DFT results

We ran ωB97M-V//ωB97X-D3(BJ) on gaseous MoF3(NH2) (name: amidotrifluoromolybdenum) and found that its proportion of Mo 4d character in the extra electron's orbital in the optimised anion structure is 74 %, its proportion of F 2p character in the extra electron's orbital in the optimised anion structure is 20 %, its contribution from outside the free atoms' occupied shells to the extra electron's orbital in the optimised anion is 5 % and its √⟨r²⟩ of the excess-electron orbital at the anion's equilibrium structure is 1.3 Å.